Task: estimate the HSEsol result for a two-dimensional structure of MnFeS2 (space group P-4m2, no. 115) (layer count 1).
Answer: density of states within about 0.2 eV of the Fermi energy 0.262 states/eV per atom, spin polarisation in the vicinity of the Fermi level 11.38 % and maximum spin magnetic moment on a single atom 4.127 Bohr magnetons

Task: estimate the DFT (r2SCAN) result for neutral v_Os in Sr2OsH6 (space group Fm-3m, no. 225) (supercell size: 72 atoms).
Answer: net magnetic moment of the simulation cell (spin only) 2 Bohr magnetons and maximum spin magnetic moment on a single atom 0.154 Bohr magnetons

Task: estimate the DFT (r2SCAN) result for InAl3As3Sb (space group P3m1, no. 156).
Answer: ΔEf -0.44 eV/atom

Task: estimate the DFT (r2SCAN) result for Rh_Pt in Pt2Si3 (space group P63/mmc, no. 194) (doped with 6.25% rhodium).
Answer: density of states within about 0.4 eV of the Fermi energy 0.265 states/eV per atom

As measured, BaSnO3 (Pm-3m) has a band gap of 3.1 eV (perovskite).
Task: estimate the HISS result for cubic perovskite barium stannate.
Answer: computed maximum gap around the Fermi energy 3.696 eV and computed energy of the lowest unoccupied state relative to the highest occupied state 3.696 eV

Task: estimate the DFT (PBEsol) result for a (110) slab of Pt3Ni7 (space group Pmm2, no. 25) (film thickness 6.3 Å).
Answer: magnetic moment per atom 0.65 μB per atom

Task: estimate the hybrid DFT (HSE06) result for neutral Bi_Ca (9-fold site) in Ca5Si2Bi (space group Fmmm, no. 69) (32-atom supercell, elemental reference states) (remark: doubtful: it includes the strain energy of another functional's geometry).
Answer: formation energy E_f 1.08 eV

Q: What does DFT (PBEsol) give for Be substituting for Al (site 1 of 2) in D022 TaAl3 (space group I4/mmm) (16.7% Be)?
A: The density of states within about 0.4 eV of the Fermi energy is 0.278 states/eV per atom.

Q: What does DFT-LDA give for SrPd3P (space group C2/m)?
A: The density of states within about 0.4 eV of the Fermi energy is 0.423 states/eV per atom.

Q: What does DFT (PBEsol) give for Sn_Si (next to 10 Mo) in WMo9Ge4Si2 (space group P1, no. 1) (1/4 substitution)?
A: The density of states within about 0.4 eV of the Fermi energy is 0.658 states/eV per atom.

Task: estimate the rVV10 result for a two-dimensional structure of WSeTe (space group Pmmn, no. 59) (layer count 1).
Answer: computed Eg (direct) 1.161 eV

Q: What does HSE12s give for a neutral Hf vacancy in Hf2Ti3Rh (space group R-3m) (24-atom cell)?
A: The density of states within about 0.4 eV of the Fermi energy is 0.989 states/eV per atom.